{"compound": "La3ReO8", "space_group": "Cmcm, #63", "system": "+1% uniaxial strain parallel to [100]", "method": "GGA-PBEsol", "lattice constant a [Å]": 8.713, "lattice constant b [Å]": 12.25, "lattice constant c [Å]": 6.200, "density [g/cm³]": 7.337, "mean distance to the nearest neighbour [Å]": 2.076, "shortest distance from Re to its first shell of neighbours [Å]": 1.844}
{"compound": "InAuO", "space_group": "Cmme, #67", "system": "biaxially strained by -1% in the (100) plane", "method": "GGA-PBEsol", "lattice constant a [Å]": 6.282, "lattice constant b [Å]": 8.391, "lattice constant c [Å]": 4.455, "density [g/cm³]": 9.270, "mean distance to the nearest neighbour [Å]": 2.112, "shortest distance from Au to its first shell of neighbours [Å]": 2.012}
{"compound": "ordered CdS0.5Se0.5", "space_group": "P-4m2, #115", "system": "biaxially strained by +1.5% in the (001) plane", "method": "GGA-PBEsol", "lattice constant a [Å]": 4.278, "lattice constant c [Å]": 5.827, "density [g/cm³]": 5.230, "mean distance to the nearest neighbour [Å]": 2.568, "shortest distance from S to its first shell of neighbours [Å]": 2.547, "longest distance from S to its first shell of neighbours [Å]": 2.547}
{"compound": "Mg7V", "space_group": "I4/mmm, #139", "system": "biaxially strained by -1.2% in the (110) plane", "method": "GGA-PBE", "lattice constant a [Å]": 6.294, "lattice constant c [Å]": 8.609, "density [g/cm³]": 2.154, "mean distance to the nearest neighbour [Å]": 3.073, "shortest distance from Mg to its first shell of neighbours [Å]": 3.073, "longest distance from Mg to its first shell of neighbours [Å]": 3.147}